First-principles data

LAK gives O vacancy in amorphous Al$_{2}$O$_{3}$ stack with Mo(110) electrodes (in a-Al$_{2}$O$_{3}$, 3.3 Å from the outermost atomic plane of the electrode at interface 2, coordinated by 3 Al, 8.9×10¹³ cm⁻²) (remark: one site in one model; unstable Bader basins) a Bader electron transfer from the defect to the electrode of 0.99.

r²SCAN with semicore states gives a Zn atom (bonded to 4 O at 1.96 to 2.07 Å) in a-InGaZnO$_{4}$ (low density, 5.53 g/cc) (sample 5, generated by quenching, no defect introduced) (remark: such values missed their lab check; a learned potential made the glass) a nuclear quadrupole coupling constant C_Q of ⁶⁷Zn of 43.0 MHz.

r²SCAN on r²SCAN+rVV10 geometries gives an O atom (in a molecule with no bond to the surface; bonded to H and C; accepting an H bond from O, donating an H bond to O) of intact adsorbed EtOH on amorphous SiO2 with 4.1 OH per nm² (coverage 0.69 per nm²) (remark: one small patch, and a learned potential made the glass; the surface is metastable, as it has a lower form) a ground-state QTAIM charge of O of -1.23 e, a Bader charge of O with the core hole (hole charge included) of -0.91 e and an increase in the adsorbate's Bader electron population with the core hole (an overestimate of the charge transfer) of 0.12.

transition-state theory on rev-vdW-DF2//r²SCAN+rVV10 (no better than guessing on published processes) predicts that the initial uptake of MoCl5 after the inhibitor butyl(dimethylamino)dimethylsilane (100 Pa; a full layer wherever it stays) on adsorbate-free W(110) against non-crystalline Si$_{3}$N$_{4}$ with 4.3 NH$_{2}$ and 4.3 NH per square nanometre (under 10 Pa of precursor) (remark: this method missed its lab check on sticking probabilities; first steps on ideal surfaces, not a film's selectivity; one patch of a glass that a learned potential made; the limits are for a further step that takes 1 s or no time; the slab has a lower form; this approach missed its lab check on selectivity; uptake on Si3N4 may be too high; uptake on W(110) is rough) has a lower limit of log10 of the uptake-rate ratio W(110)/Si$_{3}$N$_{4}$ at 550 °C of 0.4 and an upper bound of log_10(r_W(110)/r_Si$_{3}$N$_{4}$), r = uptake rate, at 550 °C of 1.4.